Task: estimate the r2SCAN-D4/SMD//B3LYP-D4 result for the aqueous reaction CH3C(O)OOH + H16OSi10 (SMILES O[SiH]1[SiH]2[SiH2][SiH]3[SiH2][SiH]([SiH2]2)[SiH2][SiH]1[SiH2]3) → CH3COOH + H16O2Si10 (SMILES O[Si]1(O)[SiH]2[SiH2][SiH]3[SiH2][SiH]([SiH2]2)[SiH2][SiH]1[SiH2]3) (1 M in pure H2O, no dissociation, no explicit solvent waters) (remark: checked against only a few measurements).
Answer: Gibbs energy of reaction at 25 °C -422.1 kJ/mol

Q: What does LC-ωPBE-D3(BJ)/SMD//B3LYP-D4 give for HCl(aq) + Zn(OH)(OSn(OH)3)(H2O)2(aq) → SnCl(OH)3(aq) + Zn(OH)2(H2O)2(aq) (1 M in pure H2O, no dissociation, no explicit solvent waters) (remark: checked against only a few measurements)?
A: The Gibbs energy of reaction at 25 °C is -53.5 kJ/mol.